Relaxed structures from a DFT study of In on Zn's site at the Se core of the 30° Shockley partial in ZnSe (F-43m)

They can include metastable forms and reference structures, such as a clean host or a free molecule. Learned potentials proposed many of the starting structures, and made any amorphous part.

The defect in the dipole's cell (InSe288Zn287, charge +3), relaxed in r2SCAN:
576
Lattice="21.4935 -19.6491 0.9503 20.2659 19.6491 -1.1305 0 0 16.0278" pbc="T T T"
Zn 27.234 10.239 -0.517
Se 27.233 12.68 -0.477
Se 15.684 6.103 -0.386
Se 22.662 6.131 -0.351
Zn 24.957 6.968 -0.411
Se 17.982 9.377 -0.379
Se 24.934 9.41 -0.428
Zn 13.331 10.181 -0.445
Zn 20.297 10.201 -0.375
Se 13.356 12.65 -0.439
Se 20.304 12.654 -0.352
Zn 15.685 13.457 -0.365
Zn 22.613 13.483 -0.381
Zn 22.734 3.688 -0.269
Zn 18.006 6.925 -0.347
Se 22.645 15.936 -0.311
Zn 18.068 16.755 -0.269
Se 25.25 -0.423 -0.069
Zn 13.952 0.441 -0.058
Zn 20.66 0.412 -0.074
Zn 27.497 0.463 -0.093
Se 18.376 -0.428 -0.046
Se 23.125 -3.682 0.095
Zn 18.509 -2.878 0.1
Zn 25.435 -2.879 0.12
Se 16.217 -3.726 0.184
Se 30.207 -3.628 0.23
Zn 30.188 -6.127 0.32
Zn 11.634 -3.173 0.305
Se 13.951 -7.028 0.379
Zn 9.283 -6.2 0.554
Se 9.291 -3.741 0.623
Zn 32.559 -2.917 0.574
Se 37.231 -3.728 0.66
Zn 4.682 -2.879 0.771
Se 39.693 -0.432 0.804
Se 4.755 -0.421 0.898
Se 32.774 -0.422 0.858
In 9.447 0.309 0.938
Zn 37.412 0.41 0.856
Zn 2.482 0.438 0.961
Se 37.578 2.859 1.061
Zn 5.072 3.707 1.191
Zn 33.082 3.786 1.205
Se 9.848 2.874 1.266
Se 33.064 6.203 1.277
Zn 30.746 0.665 1.404
Zn 7.492 6.921 1.37
Se 30.753 3.031 1.454
Se 12.171 6.056 1.517
Zn 28.411 7.022 1.461
Se 28.406 9.451 1.474
Zn 26.068 13.477 1.545
Zn 12.292 3.594 1.591
Se 26.13 6.159 1.589
Zn 14.499 6.901 1.609
Se 14.493 9.362 1.568
Se 21.461 9.39 1.626
Zn 16.817 10.184 1.622
Zn 23.767 10.215 1.583
Se 16.836 12.644 1.64
Se 23.764 12.661 1.611
Se 16.957 2.845 1.716
Se 23.9 2.858 1.744
Zn 19.268 3.672 1.742
Zn 26.165 3.723 1.662
Se 19.184 6.119 1.662
Zn 21.491 6.943 1.652
Zn 19.156 13.47 1.657
Se 19.203 15.927 1.728
Zn 21.518 16.77 1.709
Se 21.804 -0.421 1.947
Se 28.71 -0.409 1.937
Zn 17.195 0.407 1.927
Zn 24.084 0.417 1.922
Se 14.906 -0.445 1.984
Se 24.232 -16.766 2.101
Zn 19.63 -15.947 2.132
Se 19.65 -3.689 2.117
Se 26.641 -3.671 2.146
Zn 21.953 -2.872 2.092
Se 19.696 -13.497 2.21
Se 26.646 -13.493 2.208
Zn 22.013 -12.669 2.184
Se 22.038 -10.214 2.21
Zn 24.356 -9.401 2.218
Se 24.355 -6.941 2.189
Zn 19.707 -6.142 2.19
Zn 26.674 -6.142 2.231
Zn 15.034 -2.902 2.158
Zn 28.965 -2.894 2.19
Zn 15.125 -12.667 2.304
Se 29.015 -10.256 2.298
Zn 17.422 -9.409 2.262
Se 17.399 -6.961 2.256
Se 31.355 -6.958 2.341
Se 12.758 -3.765 2.343
Se 15.113 -10.233 2.356
Zn 31.336 -9.439 2.39
Zn 12.77 -6.208 2.372
Zn 10.458 -9.41 2.489
Se 10.449 -6.972 2.541
Zn 33.691 -6.183 2.511
Se 33.738 -3.705 2.579
Se 5.812 -3.73 2.745
Zn 8.108 -2.924 2.659
Zn 36.09 -2.908 2.669
Se 36.241 -0.441 2.848
Zn 40.838 0.416 2.824
Zn 5.936 0.406 2.883
Zn 33.996 0.457 2.883
Se 8.163 -0.517 2.968
Se 1.365 -0.419 2.959
Zn 36.475 3.709 3.081
Se 6.261 2.847 3.169
Se 34.151 2.884 3.188
Zn 31.908 7.018 3.297
Zn 8.635 3.549 3.361
Se 8.672 6.041 3.364
Zn 29.555 3.824 3.473
Se 29.588 6.235 3.452
Zn 10.991 6.894 3.506
Se 11.005 9.368 3.455
Zn 27.236 10.247 3.491
Se 27.237 12.685 3.53
Se 13.455 2.804 3.63
Se 15.692 6.108 3.621
Zn 24.957 6.971 3.597
Se 17.988 9.382 3.628
Se 24.937 9.412 3.58
Zn 13.33 10.182 3.563
Zn 20.303 10.206 3.632
Se 13.356 12.652 3.569
Zn 15.686 13.459 3.644
Zn 22.623 13.49 3.625
Se 11.454 -0.515 3.744
Se 27.334 2.89 3.672
Zn 15.765 3.656 3.703
Zn 22.73 3.687 3.739
Se 22.663 6.132 3.658
Zn 18.011 6.93 3.659
Se 20.312 12.659 3.655
Se 22.662 15.942 3.696
Zn 18.072 16.755 3.743
Se 20.439 2.854 3.761
Se 18.333 -0.42 3.948
Se 25.251 -0.421 3.945
Zn 20.624 0.41 3.928
Zn 27.497 0.465 3.918
Zn 13.672 0.346 3.972
Se 20.761 -16.781 4.127
Zn 23.081 -15.94 4.108
Se 23.126 -3.681 4.11
Zn 18.47 -2.869 4.106
Zn 25.436 -2.878 4.13
Se 23.164 -13.487 4.181
Zn 18.561 -12.671 4.225
Zn 25.485 -12.667 4.207
Se 25.525 -10.209 4.223
Zn 20.883 -9.403 4.218
Se 20.866 -6.948 4.198
Se 27.866 -6.937 4.245
Zn 23.18 -6.14 4.188
Se 16.171 -3.69 4.182
Se 30.208 -3.628 4.236
Se 16.246 -13.497 4.299
Se 18.569 -10.221 4.262
Zn 27.852 -9.409 4.283
Zn 16.228 -6.14 4.254
Zn 30.19 -6.127 4.325
Zn 11.558 -2.855 4.33
Zn 13.946 -9.413 4.361
Se 13.927 -6.973 4.374
Se 11.626 -10.201 4.477
Zn 9.282 -6.159 4.565
Se 9.278 -3.727 4.634
Zn 32.56 -2.917 4.58
Se 37.233 -3.726 4.669
Zn 4.702 -2.866 4.773
Se 39.697 -0.433 4.823
Se 4.804 -0.409 4.895
Se 32.773 -0.421 4.864
Zn 37.415 0.407 4.868
Zn 2.524 0.434 4.963
Se 37.583 2.854 5.069
Zn 5.084 3.702 5.163
Zn 33.083 3.794 5.212
Se 33.065 6.213 5.283
Zn 7.496 6.936 5.334
Zn 30.749 0.671 5.41
Se 9.902 2.783 5.374
Se 30.755 3.037 5.46
Se 12.187 6.101 5.527
Zn 28.41 7.025 5.469
Se 28.406 9.455 5.482
Zn 26.084 13.506 5.544
Zn 12.214 3.642 5.567
Se 26.129 6.159 5.597
Zn 14.512 6.919 5.61
Se 14.503 9.379 5.575
Se 21.468 9.397 5.633
Zn 16.825 10.194 5.628
Zn 23.774 10.228 5.589
Se 16.845 12.653 5.647
Se 23.779 12.676 5.618
Zn 10.242 0.312 5.654
Se 16.957 2.853 5.728
Zn 26.16 3.723 5.67
Se 19.187 6.124 5.67
Zn 21.494 6.949 5.659
Zn 19.165 13.477 5.664
Se 19.219 15.934 5.736
Zn 21.538 16.777 5.716
Se 23.895 2.858 5.753
Zn 19.263 3.676 5.751
Se 28.715 -0.407 5.943
Zn 17.158 0.41 5.928
Zn 24.063 0.415 5.928
Se 14.875 -0.421 5.986
Se 21.777 -0.419 5.951
Se 24.242 -16.766 6.098
Zn 19.634 -15.95 6.141
Se 19.628 -3.681 6.121
Zn 21.935 -2.869 6.098
Se 19.702 -13.5 6.217
Se 26.651 -13.492 6.2
Zn 22.018 -12.671 6.191
Se 22.045 -10.217 6.216
Zn 24.361 -9.402 6.225
Se 24.36 -6.943 6.195
Zn 19.696 -6.134 6.197
Zn 26.678 -6.142 6.235
Se 26.646 -3.671 6.151
Zn 14.991 -2.866 6.175
Zn 28.969 -2.893 6.196
Zn 15.12 -12.639 6.311
Se 29.016 -10.244 6.29
Zn 17.415 -9.392 6.267
Se 31.357 -6.955 6.348
Se 17.384 -6.943 6.259
Se 12.709 -3.712 6.321
Se 15.1 -10.2 6.362
Zn 31.34 -9.437 6.394
Zn 12.75 -6.149 6.371
Zn 10.456 -9.401 6.494
Se 10.446 -6.965 6.545
Zn 33.693 -6.181 6.518
Se 33.738 -3.704 6.586
Zn 8.143 -2.857 6.661
Zn 36.09 -2.907 6.676
Se 5.844 -3.697 6.751
Zn 40.867 0.415 6.834
Se 8.213 -0.416 6.858
Se 36.238 -0.441 6.856
Zn 5.965 0.473 6.877
Zn 33.994 0.459 6.889
Se 1.403 -0.413 6.971
Zn 36.476 3.708 7.082
Se 6.264 2.902 7.164
Se 34.151 2.886 7.192
Zn 8.637 3.674 7.28
Zn 31.911 7.024 7.303
Se 8.66 6.131 7.354
Zn 29.556 3.827 7.479
Se 29.59 6.238 7.458
Zn 10.997 6.912 7.51
Se 11.01 9.385 7.466
Zn 27.235 10.253 7.497
Se 27.235 12.694 7.537
Se 13.449 2.848 7.616
Se 15.694 6.121 7.63
Zn 24.954 6.972 7.604
Se 17.992 9.388 7.635
Se 24.937 9.416 7.587
Zn 13.336 10.189 7.571
Zn 20.307 10.212 7.638
Se 13.36 12.657 7.577
Zn 22.632 13.499 7.63
Se 27.335 2.891 7.677
Zn 15.764 3.673 7.706
Zn 22.723 3.685 7.748
Se 22.66 6.131 7.666
Zn 18.013 6.935 7.666
Se 20.321 12.666 7.662
Zn 15.69 13.462 7.651
Se 22.685 15.953 7.705
Zn 18.076 16.756 7.746
Se 20.43 2.851 7.771
Se 11.467 -0.445 7.864
Se 25.252 -0.423 7.941
Zn 20.594 0.406 7.938
Zn 27.497 0.466 7.919
Se 18.293 -0.417 7.964
Zn 13.703 0.427 7.966
Se 20.772 -16.782 8.133
Zn 23.094 -15.944 8.109
Se 23.127 -3.684 8.107
Zn 18.449 -2.865 8.113
Zn 25.436 -2.879 8.133
Se 23.171 -13.491 8.188
Zn 18.564 -12.672 8.227
Zn 25.494 -12.673 8.206
Se 25.529 -10.213 8.229
Zn 20.886 -9.405 8.219
Se 20.869 -6.951 8.195
Se 27.867 -6.935 8.25
Zn 23.182 -6.141 8.19
Se 16.141 -3.676 8.193
Se 30.209 -3.626 8.243
Se 16.248 -13.498 8.292
Se 18.572 -10.223 8.256
Zn 27.853 -9.409 8.282
Zn 16.214 -6.128 8.26
Zn 30.191 -6.125 8.331
Zn 11.534 -2.84 8.304
Zn 13.935 -9.372 8.37
Se 13.899 -6.922 8.389
Se 11.626 -10.193 8.482
Zn 9.28 -6.161 8.559
Se 9.277 -3.719 8.634
Zn 32.56 -2.915 8.587
Se 37.237 -3.724 8.676
Zn 4.729 -2.85 8.772
Se 39.698 -0.432 8.821
Se 4.878 -0.392 8.911
Se 32.772 -0.421 8.87
Zn 9.434 0.416 8.893
Zn 37.416 0.41 8.871
Zn 2.574 0.43 8.979
Se 37.584 2.858 9.073
Zn 5.083 3.707 9.164
Zn 33.082 3.79 9.216
Se 9.787 2.835 9.309
Se 33.065 6.208 9.286
Zn 7.484 6.963 9.341
Zn 30.746 0.668 9.414
Se 30.754 3.034 9.465
Zn 12.153 3.583 9.534
Se 12.163 6.058 9.537
Zn 28.411 7.028 9.474
Se 28.409 9.458 9.487
Se 26.13 6.161 9.602
Zn 14.489 6.896 9.617
Se 14.495 9.361 9.583
Se 21.465 9.395 9.641
Zn 16.818 10.184 9.635
Zn 23.771 10.228 9.596
Se 23.781 12.679 9.626
Zn 26.086 13.51 9.552
Se 16.935 2.84 9.737
Zn 26.163 3.724 9.675
Se 19.179 6.115 9.678
Zn 21.487 6.945 9.667
Se 16.842 12.645 9.654
Zn 19.162 13.473 9.669
Se 19.216 15.93 9.741
Zn 21.534 16.773 9.715
Se 23.899 2.857 9.757
Zn 19.25 3.665 9.761
Se 21.794 -0.425 9.937
Se 28.711 -0.408 9.948
Zn 24.076 0.415 9.925
Se 14.785 -0.423 10.046
Zn 17.109 0.397 9.951
Se 24.247 -16.766 10.107
Zn 19.637 -15.949 10.144
Se 19.639 -3.691 10.107
Zn 21.944 -2.875 10.096
Se 19.702 -13.499 10.221
Se 26.65 -13.488 10.214
Zn 22.02 -12.672 10.194
Se 22.044 -10.218 10.221
Zn 24.362 -9.404 10.229
Se 17.394 -6.958 10.243
Se 24.359 -6.943 10.201
Zn 19.704 -6.143 10.194
Zn 26.678 -6.143 10.241
Se 26.644 -3.672 10.156
Zn 14.98 -2.873 10.197
Zn 28.968 -2.894 10.202
Zn 15.123 -12.657 10.304
Se 15.11 -10.22 10.337
Se 29.012 -10.223 10.301
Zn 17.423 -9.406 10.264
Zn 31.339 -9.428 10.402
Se 31.358 -6.948 10.356
Zn 12.728 -6.089 10.394
Se 12.649 -3.609 10.39
Zn 10.461 -9.399 10.5
Se 10.443 -6.957 10.549
Zn 33.694 -6.178 10.525
Se 33.739 -3.701 10.593
Zn 8.176 -2.898 10.67
Zn 36.091 -2.906 10.681
Se 5.861 -3.685 10.766
Zn 40.859 0.417 10.83
Se 8.362 -0.434 10.903
Se 36.239 -0.44 10.859
Zn 6.041 0.435 10.922
Zn 33.994 0.458 10.894
Se 1.393 -0.416 10.956
Zn 36.476 3.708 11.088
Se 6.246 2.879 11.178
Se 34.151 2.885 11.198
Zn 8.581 3.694 11.263
Zn 31.908 7.01 11.307
Se 8.646 6.141 11.36
Zn 29.555 3.821 11.484
Se 29.587 6.232 11.463
Zn 10.988 6.909 11.51
Se 11.006 9.38 11.472
Zn 27.231 10.238 11.502
Se 27.224 12.679 11.546
Se 13.378 2.768 11.632
Se 15.669 6.082 11.637
Zn 24.954 6.968 11.609
Se 17.98 9.37 11.641
Se 24.931 9.41 11.593
Zn 13.333 10.185 11.576
Zn 20.296 10.2 11.644
Se 13.358 12.653 11.583
Zn 22.622 13.489 11.636
Se 27.334 2.888 11.683
Zn 15.727 3.631 11.711
Se 22.66 6.13 11.671
Zn 17.993 6.914 11.672
Se 20.311 12.656 11.668
Zn 15.688 13.459 11.656
Se 22.667 15.944 11.71
Zn 18.072 16.756 11.75
Se 20.439 2.849 11.772
Zn 22.731 3.686 11.751
Se 18.351 -0.432 11.926
Se 25.251 -0.425 11.948
Zn 20.639 0.406 11.922
Zn 27.496 0.463 11.926
Se 20.769 -16.781 12.139
Zn 23.09 -15.942 12.113
Se 23.127 -3.685 12.112
Zn 18.483 -2.881 12.105
Zn 25.437 -2.881 12.139
Zn 13.815 0.421 12.133
Se 23.168 -13.489 12.195
Zn 18.563 -12.674 12.232
Zn 25.489 -12.668 12.214
Se 25.526 -10.21 12.239
Zn 20.885 -9.407 12.226
Se 20.868 -6.952 12.201
Zn 23.182 -6.143 12.197
Se 16.184 -3.718 12.163
Se 16.246 -13.498 12.297
Se 18.571 -10.225 12.263
Zn 13.949 -9.435 12.346
Zn 27.849 -9.402 12.296
Se 13.93 -6.993 12.333
Se 27.864 -6.931 12.261
Zn 16.237 -6.17 12.253
Zn 30.189 -6.123 12.34
Se 30.208 -3.625 12.25
Se 11.625 -10.208 12.485
Zn 11.571 -3.055 12.525
Zn 9.275 -6.212 12.575
Zn 32.56 -2.915 12.594
Se 9.264 -3.763 12.666
Se 37.234 -3.726 12.681
Zn 4.706 -2.864 12.779
Se 39.695 -0.432 12.821
Se 4.831 -0.403 12.891
Se 32.773 -0.421 12.877
Zn 37.413 0.41 12.876
Zn 2.532 0.432 12.964
Zn 9.318 0.474 12.959
Se 37.582 2.858 13.08
Zn 5.066 3.707 13.175
Zn 33.082 3.787 13.224
Se 11.542 -0.599 13.256
Se 9.768 2.853 13.294
Se 33.064 6.205 13.294
Zn 30.746 0.666 13.422
Zn 7.477 6.959 13.357
Se 30.753 3.032 13.472
Se 12.157 6.056 13.539
Zn 28.407 7.013 13.481
Se 28.399 9.441 13.493
Zn 12.164 3.592 13.572
Se 26.126 6.154 13.608
Zn 14.488 6.892 13.626
Se 14.491 9.356 13.588
Se 21.46 9.391 13.647
Zn 16.814 10.18 13.641
Zn 23.766 10.217 13.604
Se 23.765 12.666 13.634
Zn 26.069 13.48 13.565
Se 16.958 2.84 13.732
Zn 26.163 3.719 13.682
Se 19.18 6.12 13.682
Zn 21.49 6.944 13.672
Se 16.837 12.641 13.659
Zn 19.156 13.469 13.675
Se 19.206 15.927 13.746
Zn 21.52 16.773 13.723
Se 23.898 2.855 13.763
Zn 19.269 3.676 13.76
Se 21.794 -0.422 13.95
Zn 17.303 0.417 13.944
Zn 24.077 0.413 13.934
Se 15.045 -0.49 14.019
Se 28.711 -0.409 13.956
Se 24.234 -16.768 14.117
Se 19.645 -3.692 14.118
Zn 21.949 -2.873 14.103
Zn 19.635 -15.948 14.152
Se 19.699 -13.498 14.229
Se 26.644 -13.491 14.221
Zn 22.017 -12.671 14.203
Se 22.041 -10.217 14.23
Zn 24.36 -9.403 14.24
Se 24.357 -6.943 14.21
Zn 19.705 -6.145 14.203
Se 26.643 -3.673 14.166
Zn 15.091 -2.955 14.197
Zn 28.966 -2.895 14.211
Zn 15.123 -12.659 14.314
Se 29.01 -10.228 14.313
Zn 17.42 -9.413 14.273
Se 17.395 -6.964 14.257
Zn 26.676 -6.145 14.254
Se 15.104 -10.223 14.35
Zn 31.338 -9.434 14.41
Se 31.356 -6.953 14.364
Zn 12.794 -6.347 14.389
Se 12.842 -3.915 14.375
Zn 10.452 -9.438 14.51
Zn 33.692 -6.181 14.532
Se 10.446 -7 14.559
Se 33.737 -3.703 14.6
Zn 8.116 -2.964 14.685
Zn 36.089 -2.907 14.688
Se 5.812 -3.718 14.775
Se 8.099 -0.474 14.832
Zn 40.847 0.417 14.835
Se 36.239 -0.44 14.866
Zn 33.994 0.457 14.903
Se 1.378 -0.416 14.958
Zn 5.839 0.465 14.95
Zn 36.474 3.708 15.096
Se 6.221 2.882 15.197
Se 34.15 2.884 15.206
Zn 8.562 3.684 15.264
Zn 31.908 7.004 15.319
Se 8.646 6.124 15.375
Zn 29.555 3.818 15.493
Se 29.586 6.228 15.472
Zn 10.992 6.899 15.523
Se 11.004 9.371 15.479
Se 13.444 2.803 15.618
Se 11.714 -0.686 15.691
Se 27.333 2.887 15.692
Zn 15.778 3.659 15.716
Se 20.443 2.853 15.779
Se 20.764 -16.78 16.149
Zn 23.085 -15.94 16.129
Se 23.165 -13.488 16.204
Zn 18.56 -12.673 16.242
Zn 25.488 -12.673 16.228
Se 25.525 -10.214 16.248
Zn 20.881 -9.405 16.234
Se 20.865 -6.95 16.212
Zn 23.179 -6.14 16.205
Se 16.244 -13.499 16.308
Se 18.567 -10.223 16.275
Zn 27.851 -9.415 16.315
Se 27.864 -6.94 16.271
Zn 16.247 -6.178 16.275
Zn 13.958 -9.461 16.386
Se 11.626 -10.216 16.5
